First-principles data

phonons alone in PBEsol, with the spins held in order, at 300 K predicts that MnCoB3 (Cmcm) has a phonon-limited electron mean free path at 300 K of 3.0 nm and a ρ_ph(300 K) of 63.23 micro-ohm cm.